Calculated properties

InBi (indium bismuthide) in P2₁/m by LDA (remark: doubtful: it includes the strain energy of another functional's geometry) -> E − E(P2/m order, 50% unlike pairs) 13.49 meV/atom